{"compound": "NiAl (CsCl prototype), Σ3 (111)[11̄0] symmetric tilt grain boundary, Al on Ni site", "system": "one antisite atom per 0.57 nm²", "method": "RPBE", "remark": "not checked against measurements; a lower, rearranged form isn't counted", "E_seg(free surface) − E_seg(interface) per antisite atom in the Rice-Wang model, with E_seg negative if bound and the surface site the one left by cleavage [eV]": -0.57}
{"compound": "RhAl (CsCl prototype), Σ3 (111)[11̄0] symmetric tilt grain boundary, Al on Rh site", "system": "one antisite atom per 0.61 nm²", "method": "PBEsol", "remark": "not checked against measurements; the fracture surfaces are metastable", "Rice-Wang embrittlement energy per antisite atom, negative if embrittling, antisite atom at the most stable site of either fracture surface [eV]": -0.82}
{"compound": "Si in place of W at the WSi₂(110) (tetragonal) / TiN(111) (Ti-terminated) coincidence interface", "system": "one antisite atom per 0.71 nm², matched at 4:9 surface cells, rotated by 0.2°, TiN strained by 1.2% and 0.4%", "method": "r²SCAN", "remark": "this method missed its lab check; an idealized interface, with no sites tried inside the TiN; the conductor would break within itself first", "work-of-separation change per antisite atom, Rice–Wang, WSi₂ fracture surface (embrittling if negative) [eV]": -0.63, "change in the work of separation per unit area, antisite atom on the WSi₂ fracture surface [J/m2]": -0.14}
{"compound": "Cu substituting for Al at the coincidence interface of Al-terminated θ-CuAl2(001) with two sheets of graphene", "system": "one antisite atom per 1.08 nm², matched at 3:20 surface cells, rotated by 15°, graphene strained by 3.5% and -0.4%", "method": "rev-vdW-DF2", "remark": "the same calculation in r2SCAN missed its lab check; an idealized interface, with no sites tried inside the graphene", "work-of-separation change per antisite atom, Rice–Wang, CuAl₂ fracture surface (embrittling if negative) [eV]": -0.04}
{"compound": "Co substituting for Al at the coincidence interface of CoAl(110) with Si-terminated 3C-SiC(111)", "system": "one antisite atom per 0.90 nm², matched at 8:11 surface cells, rotated by 12.4°, SiC strained by 3.1% and -3.3%", "method": "r²SCAN", "remark": "this method missed its lab check; an idealized interface, with no sites tried inside the SiC; the host has moments that may be an artifact; the interface was relaxed in a higher electronic state", "work-of-separation change per antisite atom, Rice–Wang, CoAl fracture surface (embrittling if negative) [eV]": 0.50, "change in the work of separation per unit area, antisite atom on the CoAl fracture surface [J/m2]": 0.09}
{"compound": "Mo on the Si site at the (114)[11̄0] symmetric tilt grain boundary in C11b MoSi₂", "system": "one antisite atom per 0.81 nm²", "method": "PBEsol", "remark": "not checked against measurements; the fracture surfaces are metastable", "Rice-Wang embrittlement energy per antisite atom, negative if embrittling, antisite atom at the most stable site of either fracture surface [eV]": 0.70}
{"compound": "Al substituting for Cu at the metastable form of the coincidence interface of Al-terminated θ-CuAl2(001) with Ta-terminated WC-type TaN(0001)", "system": "one antisite atom per 1.08 nm², matched at 3:15 surface cells, rotated by 15°, TaN strained by 0.1% and -3.7%", "method": "r²SCAN", "remark": "this method missed its lab check; an idealized interface, with no sites tried inside the TaN; the clean interface may be only metastable; the fracture surfaces are metastable; a lower, rearranged form on a fracture surface isn't counted; the host has moments that may be an artifact; the conductor would break within itself first", "work-of-separation change per antisite atom, Rice–Wang, TaN fracture surface (embrittling if negative) [eV]": -0.13, "change in the work of separation per unit area, antisite atom on the TaN fracture surface [J/m2]": -0.02}
{"compound": "Mo substituting for Si at the coincidence interface of tetragonal MoSi2(110) with N-terminated wurtzite AlN(000-1)", "system": "one antisite atom per 0.71 nm², matched at 4:9 surface cells, rotated by 0.1°, AlN strained by -2.8% and -3.1%", "method": "PBEsol", "remark": "the same calculation in r2SCAN missed its lab check; an idealized interface, with no sites tried inside the AlN; the conductor would break within itself first; the fracture surfaces are metastable", "work-of-separation change per antisite atom, Rice–Wang, MoSi₂ fracture surface (embrittling if negative) [eV]": -0.84}
{"compound": "Al replacing Sc at the coincidence heterointerface of Al₃Sc(111) and the Ti-terminated (111) face of TiN", "system": "one antisite atom per 0.87 nm², matched at 1:4 surface cells, rotated by 0°, TiN strained by -3.4% and -3.4%", "method": "RPBE", "remark": "the same calculation in r2SCAN missed its lab check; an idealized interface, with no sites tried inside the TiN; the conductor would break within itself first", "work-of-separation change per antisite atom, Rice–Wang, Al₃Sc fracture surface (embrittling if negative) [eV]": 0.69}
{"compound": "Al replacing Cu at the (112)[11̄0] STGB in θ-CuAl₂", "system": "one antisite atom per 0.83 nm²", "method": "PBEsol", "remark": "not checked against measurements; the fracture surfaces are metastable", "E_seg(free surface) − E_seg(interface) per antisite atom in the Rice-Wang model, with E_seg negative if bound and the surface site the one left by cleavage [eV]": -0.30}
{"compound": "Ir substituting for Al at the Σ3 (111)[1-10] symmetric tilt grain boundary in CsCl-type IrAl", "system": "one antisite atom per 0.62 nm²", "method": "PBEsol", "remark": "not checked against measurements; the fracture surfaces are metastable", "Rice-Wang embrittlement energy per antisite atom, negative if embrittling, antisite atom at the most stable site of either fracture surface [eV]": 0.20}
{"compound": "Si substituting for Ti at the coincidence interface of C54 TiSi2(001) with bcc Ta(110)", "system": "one antisite atom per 1.18 nm², matched at 6:15 surface cells, rotated by 10.7°, Ta strained by 1.6% and 0.2%, with a the shortest axis and c the longest", "method": "PBEsol", "remark": "the same calculation in r2SCAN missed its lab check; an idealized interface, with no sites tried inside the Ta; the conductor would break within itself first", "work-of-separation change per antisite atom, Rice–Wang, TiSi₂ fracture surface (embrittling if negative) [eV]": -0.11}
{"compound": "Si substituting for Ni at the coincidence interface of Pnma NiSi(010) with Ta-terminated WC-type TaN(0001)", "system": "one antisite atom per 1.42 nm², matched at 5:19 surface cells, rotated by 7.4°, TaN strained by 3.5% and -3%", "method": "RPBE", "remark": "the same calculation in r2SCAN missed its lab check; an idealized interface, with no sites tried inside the TaN; a lower, rearranged form on a fracture surface isn't counted; the conductor would break within itself first", "work-of-separation change per antisite atom, Rice–Wang, NiSi fracture surface (embrittling if negative) [eV]": -0.32}
{"compound": "Ni_Si substitutional defect at the Σ5 (210)[001] symmetric tilt GB in NiSi₂ (fluorite)", "system": "one antisite atom per 1.30 nm²", "method": "PBEsol", "remark": "not checked against measurements; the cut leaves faces that lie above the crystal's plain ones", "Rice-Wang embrittlement energy per antisite atom, negative if embrittling, antisite atom at the most stable site of either fracture surface [eV]": 0.78}
{"compound": "Al substituting for Sc at the coincidence interface of Al3Sc(111) with Ti(0001)", "system": "one antisite atom per 0.87 nm², matched at 1:4 surface cells, rotated by 0°, Ti strained by -1.6% and -1.6%", "method": "r²SCAN", "remark": "this method missed its lab check; an idealized interface, with no sites tried inside the Ti; the conductor would break within itself first", "work-of-separation change per antisite atom, Rice–Wang, Al₃Sc fracture surface (embrittling if negative) [eV]": 0.72, "change in the work of separation per unit area, antisite atom on the Al₃Sc fracture surface [J/m2]": 0.13}
{"compound": "Si substituting for W at the (211) twin boundary in C11b WSi2", "system": "one antisite atom per 0.85 nm²", "method": "PBEsol", "remark": "not checked against measurements", "Rice-Wang embrittlement energy per antisite atom, negative if embrittling, antisite atom at the most stable site of either fracture surface [eV]": -2.33}
{"compound": "Si substituting for Mo at the coincidence interface of tetragonal MoSi2(110) with Ti(0001)", "system": "one antisite atom per 0.71 nm², matched at 4:9 surface cells, rotated by 0.1°, Ti strained by 2.8% and 2.5%", "method": "r²SCAN", "remark": "this method missed its lab check; an idealized interface, with no sites tried inside the Ti; a lower, rearranged form isn't counted; the conductor would break within itself first", "work-of-separation change per antisite atom, Rice–Wang, MoSi₂ fracture surface (embrittling if negative) [eV]": 0.30, "change in the work of separation per unit area, antisite atom on the MoSi₂ fracture surface [J/m2]": 0.07}
{"compound": "Si_Co substitutional defect at the Σ5 (310)[001] symmetric tilt GB in CoSi₂ (fluorite)", "system": "one antisite atom per 0.89 nm²", "method": "PBEsol", "remark": "not checked against measurements; the fracture surfaces are metastable", "E_seg(free surface) − E_seg(interface) per antisite atom in the Rice-Wang model, with E_seg negative if bound and the surface site the one left by cleavage [eV]": -0.75}
{"compound": "Ti substituting for Si at the coincidence interface of C54 TiSi2(001) with Ti-terminated TiN(111)", "system": "one antisite atom per 1.38 nm², matched at 7:19 surface cells, rotated by 4.2°, TiN strained by -3.1% and -3.6%, with a the shortest axis and c the longest", "method": "PBEsol", "remark": "the same calculation in r2SCAN missed its lab check; an idealized interface, with no sites tried inside the TiN; a lower, rearranged form isn't counted; the host has moments that may be an artifact; the interface was relaxed in a higher electronic state; the conductor would break within itself first", "work-of-separation change per antisite atom, Rice–Wang, TiSi₂ fracture surface (embrittling if negative) [eV]": -0.76}
{"compound": "Ru substituting for Al at the coincidence interface of RuAl(110) with N-terminated TiN(111)", "system": "one antisite atom per 1.64 nm², matched at 13:21 surface cells, rotated by 11.3°, TiN strained by 1.7% and -1.2%", "method": "PBEsol", "remark": "the same calculation in r2SCAN missed its lab check; an idealized interface, with no sites tried inside the TiN", "work-of-separation change per antisite atom, Rice–Wang, RuAl fracture surface (embrittling if negative) [eV]": 0.10}
{"compound": "Si substituting for Ni at the coincidence interface of Si-terminated NiSi2(111) with Si-terminated 3C-SiC(111)", "system": "one antisite atom per 1.13 nm², matched at 9:13 surface cells, rotated by 13.9°, SiC strained by 2.9% and 2.9%", "method": "PBEsol", "remark": "the same calculation in r2SCAN missed its lab check; an idealized interface, with no sites tried inside the SiC; the conductor would break within itself first", "work-of-separation change per antisite atom, Rice–Wang, NiSi₂ fracture surface (embrittling if negative) [eV]": -0.48}
{"compound": "Ni substituting for Si at the (011) twin boundary in MnP-type NiSi", "system": "one antisite atom per 0.66 nm²", "method": "PBEsol", "remark": "not checked against measurements; a lower, rearranged form isn't counted", "Rice-Wang embrittlement energy per antisite atom, negative if embrittling, antisite atom at the most stable site of either fracture surface [eV]": 0.02}
{"compound": "Mo substituting for Si at the coincidence interface of tetragonal MoSi2(110) with Ru(0001)", "system": "one antisite atom per 1.24 nm², matched at 7:19 surface cells, rotated by 4.2°, Ru strained by 1.6% and 1.3%", "method": "PBEsol", "remark": "the same calculation in r2SCAN missed its lab check; an idealized interface, with no sites tried inside the Ru; the conductor would break within itself first", "change in work of separation per antisite atom after Rice and Wang, antisite on the Ru fracture surface, negative if embrittling [eV]": 1.66}
{"compound": "Si substituting for Ti at the coincidence interface of C54 TiSi2(001) with Si-terminated 3C-SiC(111)", "system": "one antisite atom per 0.59 nm², matched at 3:7 surface cells, rotated by 10.7°, SiC strained by 1.6% and 1%, with a the shortest axis and c the longest", "method": "RPBE", "remark": "the same calculation in r2SCAN missed its lab check; an idealized interface, with no sites tried inside the SiC", "work-of-separation change per antisite atom, Rice–Wang, TiSi₂ fracture surface (embrittling if negative) [eV]": -0.62}
{"compound": "Mo substituting for Si at the coincidence interface of tetragonal MoSi2(110) with two sheets of graphene", "system": "one antisite atom per 0.71 nm², matched at 4:13 surface cells, rotated by 13.9°, graphene strained by 2.1% and 1.8%", "method": "rev-vdW-DF2", "remark": "the same calculation in r2SCAN missed its lab check; an idealized interface, with no sites tried inside the graphene", "work-of-separation change per antisite atom, Rice–Wang, MoSi₂ fracture surface (embrittling if negative) [eV]": 0.13}
{"compound": "Si occupying Co sites at the coincidence-lattice interface of B20-structured CoSi(001) against Ti-terminated TiN(111)", "system": "one antisite atom per 1.15 nm², matched at 6:15 surface cells, rotated by 0°, TiN strained by 1.5% and -2.4%", "method": "r²SCAN", "remark": "this method missed its lab check; an idealized interface, with no sites tried inside the TiN; the host has moments that may be an artifact; the interface was relaxed in a higher electronic state; the conductor would break within itself first", "work-of-separation change per antisite atom, Rice–Wang, TiN fracture surface (embrittling if negative) [eV]": -0.41, "change in the work of separation per unit area, antisite atom on the TiN fracture surface [J/m2]": -0.06}
{"compound": "Ru incorporated on an interfacial Al lattice site in a commensurate RuAl(110)/Ti(0001) heterostructure", "system": "one antisite atom per 1.26 nm², matched at 10:18 surface cells, rotated by 5.3°, Ti strained by -2.2% and -4.2%", "method": "RPBE", "remark": "the same calculation in r2SCAN missed its lab check; an idealized interface, with no sites tried inside the Ti; a lower structure may exist; a lower, rearranged form isn't counted; the conductor would break within itself first", "work-of-separation change per antisite atom, Rice–Wang, RuAl fracture surface (embrittling if negative) [eV]": 0.60}
{"compound": "Si substituting for Co at the coincidence interface of B20 CoSi(001) with Ru(0001)", "system": "one antisite atom per 0.96 nm², matched at 5:15 surface cells, rotated by 11.6°, Ru strained by 2.5% and -1.4%", "method": "r²SCAN", "remark": "this method missed its lab check; an idealized interface, with no sites tried inside the Ru; the host has moments that may be an artifact; the interface was relaxed in a higher electronic state; the conductor would break within itself first", "change in work of separation per antisite atom after Rice and Wang, antisite on the Ru fracture surface, negative if embrittling [eV]": -0.56, "change in the work of separation per area (antisite atom on the Ru fracture surface) [J/m²]": -0.09}
{"compound": "Ru_Al at the Σ5 (310)[001] STGB of CsCl-type RuAl", "system": "one antisite atom per 0.84 nm²", "method": "r²SCAN", "remark": "not checked against measurements", "Rice-Wang embrittlement energy per antisite atom, negative if embrittling, antisite atom at the most stable site of either fracture surface [eV]": 0.49, "change in work of separation normalized by interface area, antisite atom at its most stable site on either fracture surface [J/m2]": 0.09, "free-surface segregation energy of an antisite atom from a substitutional site in bulk RuAl to its most stable site on either fracture surface (negative if bound) [eV]": 0.05}
{"compound": "W replacing Si at the coincidence heterointerface of the tetragonal polymorph of WSi₂, (110) face, and the Ta-terminated (0001) face of WC-prototype TaN", "system": "one antisite atom per 0.71 nm², matched at 4:9 surface cells, rotated by 0.2°, TaN strained by 3.1% and 2.3%", "method": "r²SCAN", "remark": "this method missed its lab check; an idealized interface, with no sites tried inside the TaN; the host has moments that may be an artifact; the conductor would break within itself first", "work-of-separation change per antisite atom, Rice–Wang, WSi₂ fracture surface (embrittling if negative) [eV]": -0.35, "change in the work of separation per unit area, antisite atom on the WSi₂ fracture surface [J/m2]": -0.08}
{"compound": "Si replacing Mo at the coincidence heterointerface of the tetragonal polymorph of MoSi₂, (110) face, and the N-terminated (0001) face of WC-prototype TaN", "system": "one antisite atom per 0.71 nm², matched at 4:9 surface cells, rotated by 0.1°, TaN strained by 2.8% and 2.5%", "method": "r²SCAN", "remark": "this method missed its lab check; an idealized interface, with no sites tried inside the TaN; the host has moments that may be an artifact; the fracture surfaces are metastable", "work-of-separation change per antisite atom, Rice–Wang, TaN fracture surface (embrittling if negative) [eV]": -2.55, "change in the work of separation per unit area, antisite atom on the TaN fracture surface [J/m2]": -0.58}
{"compound": "Ni substituting for Si at the coincidence interface of Pnma NiSi(010) with two sheets of graphene", "system": "one antisite atom per 1.13 nm², matched at 4:21 surface cells, rotated by 12.6°, graphene strained by 2.4% and 1%", "method": "rev-vdW-DF2", "remark": "the same calculation in r2SCAN missed its lab check; an idealized interface, with no sites tried inside the graphene", "work-of-separation change per antisite atom, Rice–Wang, NiSi fracture surface (embrittling if negative) [eV]": -0.02}